DFT results

Q: What does r2SCAN+rVV10 give for LiAgMgI4 (space group I-4)?
A: The net magnetization is 0.00 Bohr magnetons per atom.

Q: What does r2SCAN give for monoclinic CaGeO5Ti (space group P21/c)?
A: The net magnetization is 0.00 Bohr magnetons per atom.

Task: estimate the r2SCAN+rVV10 result for trigonal Ag2SeO3 (silver selenite) (space group P31m).
Answer: net magnetization 0.00 Bohr magnetons per atom

Task: estimate the PBEsol result for Th3ScPb3Bi (space group Cm).
Answer: net magnetization 0.00 Bohr magnetons per atom